First-principles data

Mg2AgAu (P4/mmm) was studied in PET-OMAD-S (machine-learned potential) (remark: doubtful: the cell and its end members may not have kept one structure), where its energy of mixing from MgAg and MgAu in the Pm-3m structure equals -7.576 meV/atom.